{"compound": "Zr2WTi2C5", "space_group": "R3m", "system": "R3m site ordering, fraction of unlike pairs = 12%", "method": "PET-MAD-S 1.6 (machine-learned potential)", "average volume per atom [Å³ per atom]": 11}
{"compound": "cerium fluorosulfide", "space_group": "P4/nmm", "method": "DFT-HSE06", "magnetic moment [μB/atom]": 0.3}